Computed values

Task: estimate the PW6B95-D3(BJ)//ωB97X-D3(BJ) result for the gas-phase oxidative addition NbCp(CO)3 + NH3 → NbH(NH2)Cp(CO)3 (remark: the same calculation in ωB97M-V missed its lab check on transition metals' reaction enthalpies).
Answer: heat of reaction ΔH at 298 K -29.6 kJ mol⁻¹

Task: estimate the ωB97M(2)//PBE0-D3(BJ) result for the gas-phase reaction SiMe4 + HF → SiMe3F + CH4 (remark: not checked against measurements; the barrier from the reactants' complex may be much higher).
Answer: HTS − ΣH(separated reactants) at 298 K, one step 149.5 kJ mol⁻¹

Q: What does B2GP-PLYP-D3(BJ)//ωB97X-D3(BJ) give for the gas-phase dissociative electron attachment e⁻ + CuCl(NMe3) → CuCl⁻ + NMe3 (remark: not checked against measurements)?
A: The thermochemical threshold Eth(0 K) is 0.70 eV.

Task: estimate the RPBE on r2SCAN geometries result for interstitial Li diffusion in Ti₂N in P4₂/mnm, no. 136 (remark: not checked against measurements).
Answer: transition-state solution energy of Li, highest saddle, vs. elemental bulk Li 3.50 eV

Task: estimate the r2SCAN+rVV10 result for wurtzite Zn0.67Mg0.33O with Sr on 8.33% of the cation sites (stress-free, one quasi-random Zn28Mg16Sr4O48 cell, uniform polarization reversal through the layered hexagonal structure).
Answer: mean anion displacement between the two polarization states, relative to the cations 1.176 Å and effective anion charge averaged over the switching path -2.01 e

Task: estimate the ωB97M-V//ωB97X-D3(BJ) result for gaseous InCl(dmae) (name: chloro(2-dimethylaminoethoxo)indium) (remark: not checked against measurements).
Answer: adiabatic ionisation energy 6.51 eV

Task: estimate the optB88-vdW//rev-vdW-DF2 result for the N₂ adsorbate on Ir(111) (remark: the same calculation in rev-vdW-DF2 missed its lab check on binding energies).
Answer: adsorption Gibbs free energy ΔG_ads(T, p) at T = 200 °C and p = 10 Pa, harmonic approximation 0.53 eV, adsorption Gibbs free energy ΔG_ads(T, p) at T = 300 °C and p = 10 Pa, harmonic approximation 0.75 eV and adsorption Gibbs free energy ΔG_ads(T, p) at T = 400 °C and p = 10 Pa, harmonic approximation 0.98 eV

Q: What does CCSD(T)//ωB97X-D3(BJ) give for the dissociative attachment of a free electron to GeF(OH) (gas phase, products Ge(OH)⁻ and F) (remark: not checked against measurements)?
A: The thermochemical threshold Eth(0 K) is 5.08 eV.

Q: What does r2SCAN give for Li₂PdAl in F4̄3m, no. 216 (remark: not checked against measurements)?
A: The ρ₀ × λ, isotropic constant electron mean free path is 8.25 ×10⁻¹⁶ Ω m².

Q: What does rev-vdW-DF2 give for solid C8H24O12Si8 (SMILES C[Si]12O[Si]3(C)O[Si]4(C)O[Si](C)(O1)O[Si]1(C)O[Si](C)(O2)O[Si](C)(O3)O[Si](C)(O4)O1) (molecular crystal, space group R-3, 1 formula unit per primitive cell)?
A: The dens. is 1.571 g/cm³, the lattice constant a is 12.345 Å, the lattice constant c is 12.904 Å and the lowest non-acoustic phonon frequency at the Gamma point is 35 1/cm.

Q: What does r2SCAN give for the shifted (110) APB in AlSb in F4̄3m, no. 216 (after sliding sideways from the ideal structure)?
A: The normal displacement across the fault (positive for expansion) is 0.346 Å.

Q: What does HSE06-D3//r2SCAN+rVV10 give for HNMe2 adsorbed on 4H-SiC(0001), with one H on each top Si atom (coverage 1.02 per nm², intact) (remark: not checked against measurements)?
A: The E_slab+ads − E_slab − E_ads,free is -0.30 eV.

Q: What does r2SCAN + Landauer transport give for Zn on the Co site at the Σ11 (113)[11̄0] symmetric tilt grain boundary of fluorite-structured CoSi₂ (1.07 solute atoms per nm²) (remark: this method missed its lab check on pure metals' clean boundaries; may not be converged)?
A: The increase in resistance-area product over the clean boundary is 0.42 fΩ m², the resistance–area product (RA) is 2.40 fΩ m², the electron reflection coefficient R (mean) is 65.8 % and the specific Landauer conductance (per unit area) is 0.2740 ×10¹⁵ S/m².

Q: What does r2SCAN on r2SCAN+rVV10 geometries give for the reaction B-O + HF → B-F + H-O of one molecule with one B-O bond in borophosphosilicate glass with three B and two P to 14 Si (modelled as Si28B6P4O75) (lowest found in a search over such bonds) (remark: barely checked against measurements; the glass is a bond-switching model; probably about 0.2 eV too low, to judge by coupled cluster on molecules; the molecule may have easier ways to react; the attacked bond doesn't fully break)?
A: The ΔE‡ (relative to the separated gas molecule and glass) is 0.66 eV.

Task: estimate the HSE06 on r2SCAN geometries result for an O atom (bonded to 3 In and 1 Zn; 3.19 Å from the defect) at an O vacancy holding one H (charge -1; as H on metal; the missing O was bonded to 1 Ga and 2 Zn; nearest metals Zn at 1.6 Å, Ga at 1.6 Å, Zn at 2.2 Å, Zn at 2.6 Å and In at 3.3 Å) in amorphous In-Ga-Zn oxide (In:Ga:Zn = 2:1:1) (remark: such values missed their lab check; a learned potential made the glass; the structure isn't a minimum in HSE06; it may ionize in a larger cell; metals trap two of the electrons, and in HSE06 such forms are almost never as stable as charge +1).
Answer: ¹⁷O quadrupole coupling C_Q (eQV_zz/h) 5.07 MHz

Task: estimate the r2SCAN ΔSCF result for a hydroxyl's O at interstitial H (charge -1; with two electrons trapped on metals) in amorphous 4:1:1 indium-gallium-zinc oxide (remark: a learned potential made the glass; some sites may ionize in a larger cell; some sites aren't minima in HSE06; some sites include a lasting rearrangement of the glass; most sites are probably less stable than at charge +1).
Answer: 1-standard-deviation spread of the O 1s XPS chemical shift over 16 sites 0.46 eV

Task: estimate the rev-vdW-DF2 result for a layer of CO adsorbed on the silicon-terminated (021) face of C49-TiSi₂ (indexed with a < c < b) (1.36 nm² cell).
Answer: WF at 0.7 per nm² 5.04 eV, average QTAIM (Bader) charge per adsorbate at 0.7 nm⁻² -0.38 e, WF at 2.2 per nm² 5.24 eV, average QTAIM (Bader) charge per adsorbate at 2.2 nm⁻² -0.38 e, WF at 3.7 per nm² 5.46 eV and average QTAIM (Bader) charge per adsorbate at 3.7 nm⁻² -0.39 e

Task: estimate the r2SCAN on HSE06 geometries result for Cu on Ti's site in tetragonal SrTiO3 in I4/mcm (charge -1, spin 1, about C1 symmetry, nucleus: Ti with 6 O at 1.87 to 2.04 Å, 3.85 Å from the atom with the most spin, mean of 3 alike) (remark: not checked against measurements; some of the distortion may be the host's own).
Answer: nuclear quadrupole coupling constant CQ of ⁴⁷Ti 3.53 MHz

Q: What does rev-vdW-DF2 give for CH₃CH₂C(O)CHCHCHCH* + O* → CH₃CH₂C(O)CCHCHCH* + OH* on Co(0001)?
A: The r(C···H) of the scissile bond in the transition structure is 1.44 Å, the dTS(H-O), forming bond is 1.26 Å, the TS imaginary mode frequency with a frozen slab (absolute value) is 1440 1/cm, the net Bader charge on the adsorbate in the activated complex is -1.85 e and the ZPE difference between transition state and initial state is -0.14 eV.

Q: What does r2SCAN give for cation-deficient wurtzite Al₀.₇₅Sc₀.₂₅N with 2.08% of cation sites vacant to compensate Zr on 6.25% of cation sites ((0001) film at +2% biaxial strain, one quasi-random Al32Sc12Zr3N48 cell, single domain) (remark: not checked against measurements; functionals disagree widely)?
A: The piezoelectric coefficient e33 is 3.16 C/m2.

Task: estimate the r2SCAN result for P bound to a monovacancy in Mo in Im3̄m, no. 229 (P next to 14 Mo, including the vacancy's formation, P taken from P2 gas) (remark: not checked against measurements).
Answer: heat of solution without zero-point correction -0.90 eV and zero-point-corrected energy of solution ΔE_sol -0.89 eV

Task: estimate the r2SCAN+rVV10 result for w-GaN:Gd with Gd at 8.33% of cation sites ((0001) film at +3% biaxial strain, one quasi-random Ga44Gd4N48 cell, single domain) (remark: this method missed its lab check).
Answer: out-of-plane d33,f of a substrate-clamped film 5.00 pm/V

Task: estimate the r2SCAN+rVV10//rev-vdW-DF2 result for the dissociation of adsorbed CH₃NH into adsorbed CH₃ and NH on the Si-terminated (112) surface of tetragonal MoSi₂ (remark: the same calculation in rev-vdW-DF2 missed its lab check).
Answer: Ea from the adsorbed reactant 2.24 eV

Task: estimate the transition-state theory on ωB97M-V//r2SCAN+rVV10 result for the reaction O-[C3H9Si]* + HfCp(OMe)3 → O-Hf(C5H5)(OMe)2* + [C3H9Si]OMe (HfCp(OMe)3 = (cyclopentadienyl)trimethoxohafnium) at a full inhibitor layer of (dimethylamino)trimethylsilane (bound by SiMe3(NMe2) + H* → SiC3H9* + C2H7N; 2.8 per nm²), less one molecule per cell, on amorphous SiO2 with 4.1 OH per nm² (1.45 nm² cell, gas at 10 Pa) (remark: not checked against measurements; an unconfirmed saddle; one patch of a glass that a learned potential made; the separated products may be too high; the slab has a lower form; with estimated vibrations).
Answer: log10 of the net turnover frequency in s⁻¹ at 150 °C, neglecting competing reactions -14.5, log10 of the net turnover frequency in s⁻¹ at 250 °C, neglecting competing reactions -12.7 and log10 of the net turnover frequency in s⁻¹ at 350 °C, neglecting competing reactions -11.5